Calculated properties

| Compound | Symmetry | System | Method | Remark | Result |
|---|---|---|---|---|---|
| Ni12In2AlGa | I4/mmm | - | DFT (PBEsol) | - | DOS within ~0.4 eV of EF 1.050 states/eV per atom; spin polarization near EF -25.63 %; max. atomic spin moment ms 0.322 μ_B; mixing enthalpy with respect to P4/mmm Ni₆InGa and P4/mmm Ni₆InAl 0.772 meV per atom |
| orthorhombic Au₇ZnIn₂Sb₂ | #69 | nickel dopant on a gold site (Ni_Au) (6-fold site), substituted fraction x = 1/14 | r²SCAN+rVV10 | - | substitution energy 0.25 eV |
| trigonal ScGaAl₂O₆ | #164 | chlorine dopant on an oxygen site (Cl_O) (next to 1 Al and 3 Ga), with 16.7% chlorine | DFT (r2SCAN) | doubtful: the moment doesn't fit the electron count, so bands are partly filled on this k-mesh | calculated maximum bandgap in the neighbourhood of the Fermi energy 0.552 eV; calculated HOMO-LUMO gap 0.000 eV |
| tetragonal ScZrTaO₆ | #102 | - | DFT (r2SCAN) | - | hole effective mass (harmonic mean over directions) 2.033 m_e |
| monoclinic BaWO₄ | #15 | zinc dopant on a tungsten site (Zn_W), substituted fraction x = 1/4 | r²SCAN+rVV10 | doubtful: it includes the strain energy of another functional's geometry | substitution energy 11.86 eV |
| Cu3VSSe3 | R3m | - | DFT (PBEsol) | - | elastic constant C33 68.70 GPa; elastic constant C44 28.74 GPa; ν_VRH 0.259; longitudinal sound velocity vl (polycrystalline) 3.845 km s⁻¹; S-wave velocity of the polycrystalline material 2.193 km s⁻¹; Debye temperature derived from elastic moduli 265.8 K |
| trigonal Nb₄Mo₅ | #164 | titanium dopant on a niobium site (Ti_Nb) (next to 8 Mo and 6 Nb), substituted fraction x = 1/16 | DFT (PBEsol) | - | substitution energy -0.09 eV |
| Sr-hardystonite (Sr₂ZnSi₂O₇) | - | - | HSE03 | - | calculated maximum bandgap in the neighbourhood of the Fermi energy 5.542 eV; calculated HOMO-LUMO gap 5.542 eV |
| tetragonal Ta₄In | #87 | - | N12-SX | - | DOS within ~0.2 eV of EF 0.333 states/eV per atom |
| (0 1 0) orthorhombic GeSiO₄ surface | #65 | 12.3 Å thick film | DFT (PBEsol) | - | E_surf 1.12 J m-2 |
| tetragonal Ru₂AlSi | #123 | - | DFT (PBEsol) | - | E_f -0.75 eV per atom |
| (0 0 1) orthorhombic Au₆Ag₅Ge surface | #71 | 12.2 Å thick film | DFT (PBEsol) | - | E_surf 1.16 J m-2 |
| (0 1 0) monoclinic In₄GaAs₃Sb₂ surface | #8 | 4.4 Å thick film | hybrid DFT (HSE06) | - | calculated direct gap Eg,dir 2.120 eV |
| (1 0 1) tetragonal Ru₂Co₂CuAl₅ surface | #123 | 11.6 Å thick film | DFT (r2SCAN) | - | DOS within ~0.2 eV of EF 0.341 states/eV per atom; max. atomic spin moment ms 1.865 μ_B |
| MoN | P3m1 | Sc substituting for Mo, 1 in 18 | r²SCAN+SOC | - | DOS within ~0.4 eV of EF 0.516 states/eV per atom |
| rocksalt SrS | - | neutral strontium vacancy (V_Sr), S-rich limit, 32-atom supercell | MACE-MPA-0 (machine-learned potential) | - | formation energy E_f 0.75 eV |